DFT results

r2SCAN ΔSCF on r2SCAN+rVV10 geometries gives a C atom (in C2H5O; bonded to 2 H, O and C) of the adsorbed product of the step OH* + EtOH → OEt* + H2O on hydroxylated rutile SnO2(110), with 4.7 terminal OH and 4.7 bridging OH per nm² (coverage 0.78 per nm²) (remark: not checked against measurements; the product may have lower forms) a C 1s XPS binding-energy shift from gaseous ethanol C bonded to 2 H, O and C of -1.34 eV, an initial-state part of the C 1s shift (relative to C bonded to 2 H, O and C in gaseous EtOH) of 0.12 eV and a final-state (screening) part of the C 1s shift (relative to C bonded to 2 H, O and C in gaseous EtOH) of -1.46 eV.
PBEsol ΔSCF on r2SCAN+rVV10 geometries predicts that a C atom (bonded to 2 H, C and Al, and to Zr of the surface) of intact adsorbed AlEt3 on hydroxylated (-111) face of monoclinic-phase ZrO₂ bearing 4.5 bridging OH groups per square nanometer (0.75 nm⁻² coverage) (remark: not checked against measurements; a bond of the surface opens) has a C 1s BE shift from C bound to 2 H, C and Al in gas-phase TEAl of -1.26 eV.
r2SCAN ΔSCF on r2SCAN+rVV10 geometries predicts that a C atom (in C2F3O2; bonded to 2 O and C) of reacted CF3COOH (split into C2F3O2 (on Hf) and H (on O)) on clean m-HfO₂(-111) (0.76 nm⁻² coverage) (remark: not checked against measurements; other products may be lower; less sure, as electrons probably drifted into a level that the hole pulls down) has a C 1s core-electron binding energy shift (ΔCEBE) relative to C bound to 2 O and C in an isolated CF₃COOH molecule of -2.13 eV and a ΔBE_final-state(C 1s) vs. C bonded to 2 O and C in CF₃COOH(g) of -2.08 eV.
PBEsol ΔSCF on r2SCAN geometries gives the fluorine-silicon pair (FC–SiC) in 4H-silicon carbide (4H polytype, charge +3, on the C site with 4 Si at 1.89 Å, atom: C with 4 Si at 1.81 to 1.92 Å, 3.1 Å from the defect) (remark: such values missed their lab check) a ΔEB(C 1s) relative to the same site in the perfect lattice of 1.42 eV and a ΔEB(C 1s) relative to the perfect-crystal C site average of 1.40 eV.
RPBE ΔSCF on r2SCAN+rVV10 geometries gives a C atom (in C7H9Ru; bonded to H, 2 C and Ru; one of 4 alike) of the adsorbed product of the step Ru(EtCp)2 → Ru(EtCp)* + EtCp* on bare Ir(111) (coverage 0.98 per nm²) (remark: not checked against measurements; the product may have lower forms) a core-level C 1s binding-energy shift (relative to C bonded to H, 2 C and Ru in gaseous Ru(EtCp)2, the lower in binding energy of 2 such, after adding the adsorbate-free surface's work function) of 0.05 eV.
r2SCAN ΔSCF on r2SCAN+rVV10 geometries predicts that a C atom (in C2H5Zn; bonded to 3 H and C) of the adsorbed product of the step O-H* + ZnEt2 → O-ZnEt* + C2H6 on chlorinated α-Al₂O₃(0001) surface with 5.1 nm⁻² terminal Cl and 5.1 nm⁻² bridging OH (0.73 nm⁻² coverage) (remark: not checked against measurements; the product may have lower forms) has a core-level C 1s binding-energy shift relative to C bonded to 3 H and C in gaseous ZnEt2 of -0.43 eV, an initial-state part of the C 1s shift (relative to C bonded to 3 H and C in gaseous ZnEt2) of 0.58 eV and a C 1s CLS, final-state part, vs. C bonded to 3 H and C in ZnEt2(g) of -1.01 eV.
r2SCAN ΔSCF on r2SCAN+rVV10 geometries gives a C atom (in C11H24N3Zr; bonded to H, 2 C and Zr; one of 5 alike) of reacted ZrCp(NMe2)3 (turned into C11H24N3Zr (with H from the slab, on O)) on β-Si3N4(0001) with 6.0 OH and 6.0 NH per nm² (coverage 0.67 per nm²) (remark: not checked against measurements; the surface is metastable, as it has a lower form; other products may be lower) a C 1s BE shift referenced to C bonded to H, 2 C and Zr in gas-phase ZrCp(NMe2)3 of -0.03 eV, an initial-state part of the C 1s shift (relative to C bonded to H, 2 C and Zr in gaseous ZrCp(NMe2)3) of 0.72 eV and a final-state (screening) part of the C 1s shift (relative to C bonded to H, 2 C and Zr in gaseous ZrCp(NMe2)3) of -0.75 eV.
PBEsol ΔSCF on HSE06 geometries gives a C atom (bonded to 1 C at 1.73 Å and 3 Si at 1.90 to 2.00 Å; bonded to the added C; 1.2 Å into the 4H-SiC from the interface) at C on Si's site (charge 0; 2.0 Å into the 4H-SiC from the interface) in a stack of SiO2 on 4H-SiC(1-100) (remark: atoms' shifts narrowly missed their lab check; one small model of the interface) a C 1s CLS vs. the mean BE inside defect-free 4H-SiC of 0.78 eV, an initial-state contribution to the C 1s core-level shift relative to the mean line position inside defect-free 4H-SiC of 0.83 eV and a core-hole relaxation contribution to the C 1s chemical shift vs. the defect-free 4H-SiC interior average of -0.05 eV.
HSE06 ΔSCF on r2SCAN+rVV10 geometries gives a C atom (bonded to 3 H and C; one of 4 alike) of intact adsorbed Hf(NEtMe)4 on amorphous SiO2 with 4.1 F per nm² (coverage 0.69 per nm²) (remark: not checked against measurements; one small patch, and a learned potential made the glass; the surface is metastable, as it has a lower form) a ΔBE(C 1s) vs. C bonded to 3 H and 1 C in Hf(NEtMe)4(g) of 0.47 eV.
RPBE ΔSCF on r2SCAN+rVV10 geometries predicts that a C atom (in C2H5N; bonded to 3 H and N) of reacted SiMe2(NMe2)2 (split into C4H12NSi (on Ta), C2H5N (on Ta) and H (on Ta)) on clean Ta(110) surface (0.81 nm⁻² coverage) (remark: not checked against measurements; other products may be lower) has a vacuum-referenced C 1s binding-energy shift (work function of the adsorbate-free surface added) vs. gas-phase SiMe2(NMe2)2 (C bonded to 3 H and N) of -0.74 eV.
r2SCAN ΔSCF on r2SCAN+rVV10 geometries predicts that a C atom (bonded to 2 H, N and C; one of 4 alike) of intact adsorbed Hf(NEtMe)4 on MgO(100) (clean surface) (0.71 nm⁻² coverage) (remark: not checked against measurements) has a XPS chemical shift of C 1s vs. C bonded to 2 H, N and C in Hf(NEtMe)4(g) of -0.71 eV, a ΔBE_initial(C 1s) vs. C bonded to 2 H, N and C in gaseous Hf(NEtMe)4 of 0.14 eV and a final-state (screening) contribution to the C 1s core-level shift relative to C bonded to 2 H, N and C in gaseous Hf(NEtMe)4 of -0.85 eV.
r2SCAN ΔSCF on r2SCAN+rVV10 geometries gives a C atom (bonded to H and 2 C, and to Mo of the surface; C-C 1.43 to 1.46 Å, C-surface Mo 2.25 Å; one of 2 alike) of intact adsorbed benzotriazole on clean Mo(110) surface (0.89 nm⁻² coverage) (remark: not checked against measurements) a core-level C 1s binding-energy shift (relative to C bonded to H and 2 C in gaseous benzotriazole, a mean over 2 such atoms, after adding the adsorbate-free surface's work function) of -1.85 eV, an initial-state part of the C 1s shift (relative to C bonded to H and 2 C in gaseous benzotriazole, a mean over 2 such atoms, after adding the adsorbate-free surface's work function) of 0.91 eV and a final-state (screening) part of the C 1s shift (relative to C bonded to H and 2 C in gaseous benzotriazole, a mean over 2 such atoms, after adding the adsorbate-free surface's work function) of -2.76 eV.